formula & symmetry & case & theory & result \\
\hline
LiBO2 & P21/c & -0.5% biaxial strain in the (001) plane & DFT (PBEsol) & electron band mass 0.62 m_0 \\
Co3SeSn2Te & R3m & - & DFT (PBEsol) & DOS within ~0.2 eV of E$_F$ 0.651 states/eV per atom; spin polarization near the Fermi level 14.21 %; maximum local spin moment 0.222 Bohr magnetons \\